Computed values

Formula  System  Functional  Remark  Adsorbate–surface F–O bond length [Å]  Height h above the top non-H atom of the adsorbate-free slab [Å]
(101) surface of α-cristobalite SiO$_{2}$ with a single-silanol density of 4.9 nm⁻²  F atom (bonded to O of the surface) of reacted F2 (split into F (on Si) and FHO (with OH from the slab, with no bond to the surface)), θ = 0.61 nm⁻²  r2SCAN+rVV10  other products may be lower  1.43  2.2